Calculated properties

Formula & Symmetry & System & Method & Remark & μ(Ru) [μ_B] \\
\hline
Ir & Fm-3m & solute Ru on the (111) surface, unreconstructed, with the B step (close-packed, with a triangular microfacet), on the vicinal (332) surface with terraces 12.5 Å wide, one Ru per 8.1 Å of step, with Ru in place of a top-layer Ir atom in the terrace's middle & r2SCAN+rVV10 on rescaled PBEsol geometries & relaxed with another moment than this method's; a lower electronic state may be missing & 0.0 \\